Calculated properties

| formula | symmetry | method | remark | result | expt. |
|---|---|---|---|---|---|
| cesium iron oxide (Cs3FeO3) | P21/c | hybrid DFT (HSE06) | - | theoretical least direct gap 3.33 eV; density 4.93 g/cm³; energy above competing phases -6 meV/atom | - |
| calcium thiosilicate (Ca2SiS4) | Pnma | hybrid DFT (HSE06) | - | theoretical least direct gap 4.25 eV | - |
| neodymium titanium tin oxide (Nd4TiSn3O14) | R-3m | hybrid DFT (HSE06) | 4f levels left out | theoretical least direct gap 4.48 eV | - |
| TmOCl | R-3m | vdW-DF3-opt2 | 4f levels left out | theoretical least direct gap 4.85 eV | - |
| GdICl2 | C2/m | hybrid DFT (HSE06) | - | theoretical least direct gap 4.60 eV | - |
| YInS3 | P21/m | hybrid DFT (HSE06) | - | theoretical least direct gap 3.04 eV; theoretical band gap with spin-orbit coupling 2.99 eV | - |
| chalcopyrite cadmium germanium diarsenide | - | hybrid DFT (HSE06) | - | theoretical least direct gap 0.52 eV | band gap 0.53 eV (0 K) |
| ZnIn4P4S | R3m | hybrid DFT (HSE06) | - | theoretical least direct gap 1.34 eV; theoretical band gap with spin-orbit coupling 1.30 eV | - |